DFT results

Task: estimate the r²SCAN+rVV10 result for Sr₅CaAs₄P₂ (No. 38).
Answer: hole mass (harmonic mean over directions) 0.569 m_e and energy of mixing from Ca3As2P and Sr3As2P in the P-62m structure 5.448 meV/atom

Task: estimate the LDA (VWN) result for ScNiAs (No. 216).
Answer: hole mass (harmonic mean over directions) 0.299 m_e

Task: estimate the PBEsol result for Ca₂AgInTe₄ (No. 121).
Answer: hole mass (harmonic mean over directions) 1.400 m_e, elastic constant C11 35.00 GPa, elastic constant C12 31.92 GPa, elastic constant C13 30.81 GPa and elastic constant C33 45.51 GPa

Q: What does PBEsol give for K₂LaTlI₆ (No. 146)?
A: The hole mass (harmonic mean over directions) is 1.527 m_e, the shear modulus (Hill average) is 2.90 GPa, the Young's modulus (Hill average) is 8.03 GPa, the elastic constant C11 is 17.64 GPa, the elastic constant C12 is 12.51 GPa and the elastic constant C13 is 9.79 GPa.

Task: estimate the r2SCAN result for Na3LiSe2 (P-4m2) (remark: doubtful).
Answer: hole mass (harmonic mean over directions) 0.855 m_e

Task: estimate the r²SCAN+D3(BJ)-ATM result for Ba2La2O2Se2S (C2/m) (remark: doubtful).
Answer: hole mass (harmonic mean over directions) 1.432 m_e

Q: What does mBJ give for Bi2S2Se (R-3m) (remark: doubtful)?
A: The hole mass (harmonic mean over directions) is 1.639 m_e.

Q: What does LDA give for InAlB2N4 (Pm)?
A: The hole mass (harmonic mean over directions) is 0.713 m_e.

Task: estimate the SCAN result for ordered Sc₀.₂₅Ga₀.₂₅Al₀.₅N (No. 156).
Answer: hole mass (harmonic mean over directions) 0.842 m_e

Task: estimate the r²SCAN+D4 result for Ba2CuAgCd2S5 (Cm).
Answer: hole mass (harmonic mean over directions) 0.941 m_e and energy of mixing from Ba2Cu2Cd2S5 and Ba2Ag2Cd2S5 in the C2/m structure 1.038 meV/atom

Task: estimate the PBEsol result for CaGa₂SiN₄ (No. 121).
Answer: hole mass (harmonic mean over directions) 1.016 m_e, shear modulus (Hill average) 69.57 GPa, Young's modulus (Hill average) 181.1 GPa, elastic constant C11 311.9 GPa and elastic constant C12 112.8 GPa

Task: estimate the PBEsol result for CsKAuSb (No. 11).
Answer: hole mass (harmonic mean over directions) 3.271 m_e, shear modulus (Hill average) 7.72 GPa, Young's modulus (Hill average) 20.20 GPa, highest zone-centre vibration of the computed cell 180.2 cm⁻¹, Poisson's ratio (Hill average) 0.308 and longitudinal speed of sound in a polycrystal 2.227 km/s

Q: What does PBEsol give for Zn₂PAt (No. 122)?
A: The hole mass (harmonic mean over directions) is 0.207 m_e, the shear modulus (Hill average) is 19.28 GPa, the Young's modulus (Hill average) is 50.74 GPa, the elastic constant C11 is 61.40 GPa and the elastic constant C12 is 34.00 GPa.

Q: What does PBEsol give for GeHfO3 (P21/m) (remark: doubtful)?
A: The hole mass (harmonic mean over directions) is 1.405 m_e.

Q: What does BEEF-vdW give for ordered Mg₀.₅Hg₀.₂₅Zn₀.₂₅S (No. 115)?
A: The hole mass (harmonic mean over directions) is 0.557 m_e, the shear modulus (Hill average) is 20.25 GPa, the Young's modulus (Hill average) is 54.13 GPa, the elastic constant C11 is 90.56 GPa and the elastic constant C12 is 28.68 GPa.

Task: estimate the PBEsol result for Tl₂GeCl₅Br (No. 107).
Answer: hole mass (harmonic mean over directions) 1.064 m_e, shear modulus (Hill average) 9.68 GPa, Young's modulus (Hill average) 24.63 GPa, elastic constant C11 33.35 GPa, elastic constant C12 7.83 GPa and elastic constant C13 13.37 GPa

Task: estimate the LDA result for ordered Mg₀.₇₅Cd₀.₂₅Te₀.₅S₀.₅ (No. 35).
Answer: hole mass (harmonic mean over directions) 0.462 m_e, shear modulus (Hill average) 14.97 GPa, Young's modulus (Hill average) 40.80 GPa, highest zone-centre vibration of the computed cell 325.6 cm⁻¹, energy of mixing from Mg3CdTe4 and Mg3CdS4 in the P-43m structure 42.94 meV/atom and Poisson's ratio (Hill average) 0.363

Task: estimate the LDA result for InGa6P7 (Imm2).
Answer: hole mass (harmonic mean over directions) 0.218 m_e

Task: estimate the r²SCAN+D3(BJ) result for ordered Cd₀.₂Zn₀.₈S (No. 160).
Answer: hole mass (harmonic mean over directions) 0.579 m_e

Q: What does HLE17 give for RbMgBiBr6 (P312) (remark: doubtful)?
A: The hole mass (harmonic mean over directions) is 7.283 m_e.

Q: What does r2SCAN give for InGaAl₄P₂Sb₄ (No. 8)?
A: The hole mass (harmonic mean over directions) is 0.197 m_e, the highest zone-centre vibration of the computed cell is 426.5 cm⁻¹ and the energy of mixing from GaAl2PSb2 and InAl2PSb2 in the Imm2 structure is 1.121 meV/atom.

Q: What does PBEsol+D3(BJ) give for NaZnAsO₄ (No. 82) (remark: doubtful)?
A: The hole mass (harmonic mean over directions) is 2.997 m_e.

Task: estimate the LDA result for Ag₂AlF₅ (No. 71) (remark: doubtful).
Answer: hole mass (harmonic mean over directions) 4.446 m_e

Task: estimate the r2SCAN result for Ba₃Be₃AsP₂H₃ (No. 146).
Answer: hole mass (harmonic mean over directions) 1.584 m_e, highest zone-centre vibration of the computed cell 1522 cm⁻¹ and energy of mixing from BaBePH and BaBeAsH in the P3m1 structure 0.001 meV/atom

Task: estimate the vdW-DF-cx result for LiBa₂AgAs₂ (No. 187).
Answer: hole mass (harmonic mean over directions) 0.100 m_e

Q: What does r²SCAN+rVV10 give for PbSi7C8 (P-4m2) (remark: doubtful)?
A: The hole mass (harmonic mean over directions) is 0.797 m_e.

Task: estimate the rev-vdW-DF2 result for ordered AlAs₀.₄Sb₀.₆ (No. 44).
Answer: hole mass (harmonic mean over directions) 0.302 m_e

Q: What does HLE16 give for ordered Ga₀.₃₇₅Al₀.₆₂₅Sb (No. 160)?
A: The hole mass (harmonic mean over directions) is 0.113 m_e.

Task: estimate the HSE06 result for KScIn₂Br₆ (No. 146) (remark: doubtful).
Answer: hole mass (harmonic mean over directions) 4.191 m_e

Task: estimate the r²SCAN-L result for ordered Mg₀.₂₅Cd₀.₂₅Hg₀.₂₅Zn₀.₂₅Te (No. 6).
Answer: hole mass (harmonic mean over directions) 0.230 m_e

Q: What does GLLB-SC give for BaMgSbH (No. 156)?
A: The hole mass (harmonic mean over directions) is 0.486 m_e.

Task: estimate the TM result for Ca₃SeO₆ (No. 148).
Answer: hole mass (harmonic mean over directions) 2.353 m_e